First-principles data

crystal  space group  case  experiment  functional  remark  result
InSb (indium antimonide)  -  (110) surface plane, 9.4 Å thick film  -  DFT (PBE)  -  mean nearest-neighbour distance 2.857 Å; distance between the top and bottom atomic planes of the slab 7.659 Å; min. internuclear distance 2.846 Å
B19′ NiTi  -  (010) surface plane, 11.9 Å thick film  -  DFT (PBEsol)  -  E_surf 2.4 J m-2
CrSi  P213  (001) surface, 11.4 Å film  -  DFT (PBEsol)  doubtful  mean nearest-neighbour distance 2.298 Å; distance between the top and bottom atomic planes of the slab 9.967 Å; min. internuclear distance 2.202 Å
Sn2SSe3  P21/m  sheet, 3 layers  -  PBEsol+D3(BJ)  doubtful  ionization potential (IP) 6.1 eV
orthorhombic NbTa2Si6  C222  -  -  LAK  -  calculated band-gap energy 0.0 eV
CdHgS2  R3m  -  -  DFT (PBE)  -  atomic volume 26 Å³/atom
orthorhombic TiWSi4  F222  (110) surface plane, 6.0 Å thick film  -  DFT (PBE)  -  density of states N(E) averaged over approximately EF ± 0.2 eV 0.603 states/eV per atom
cubic ZnO (zinc oxide)  F-43m  -  a = 4.47 Å (zinc-blende)  DFT (PBEsol)  -  lattice parameter a 4.551 Å
orthorhombic MoGaAs  Fmm2  Mo_As (q = 0) center, biaxially strained by +0.8% in the (110) plane, supercell of 27 atoms, pure-element chemical potentials  -  DFT-LDA  doubtful: it includes the strain energy of another functional's geometry  defect formation enthalpy ΔHf 2.4 eV
rhombohedral Cu5NiO8  R-3m  -  -  DFT (PBEsol)  -  density of states N(E) averaged over approximately EF ± 0.4 eV 0.772 states/eV per atom; degree of spin polarisation around EF 9.00 %; maximum spin magnetic moment on a single atom 0.430 μ_B; alloy formation enthalpy from the Fd-3m parent compounds Ni3O4 and Cu3O4 -37.88 meV atom⁻¹
Li2HfN2  P-3m1  (10-11) surface, 10.0 Å film  -  DFT (PBE)  -  E_surf 2.2 J m-2
monoclinic PdSeO4 (palladium selenate)  C2/c  -  -  HSE06@PBE  -  calculated largest spacing between adjacent energy levels near the Fermi level 3.127 eV; calculated HOMO-LUMO gap 3.127 eV